Simulation summary

crystal, symmetry, theory, shear modulus of elasticity [GPa], tensile modulus [GPa]
KNbTe2, Cm, r²SCAN+rVV10, 25, 63